{"compound": "H₂O(ad) + O(ad) → 2 OH(ad) on Mo₃Si(110) (Si termination)", "method": "r2SCAN+rVV10//rev-vdW-DF2", "remark": "not checked against measurements", "reaction energy (each species adsorbed separately) [eV]": -0.36}